Computed values

Compound, Space group, Case, Functional, ¹¹B Fermi contact term A_iso [MHz], ¹¹B anisotropic hyperfine constant b (A∥ = a + 2b) [MHz], Nuclear quadrupole coupling constant of ¹¹B [MHz], Local spin population from Voronoi analysis [electrons]
h-BN, No. 194, "defect pair of O incorporated on the N sublattice and Si incorporated on the B sublattice, at the measured lattice, charge +1, spin 1/2, about Cs symmetry, nucleus: B with 3 N at 1.44 to 1.45 Å, 3.21 Å from the atom with the most spin, mean of 2 alike", PBEsol on HSE06 geometries, -1.36, 1.11, 3.43, 0.009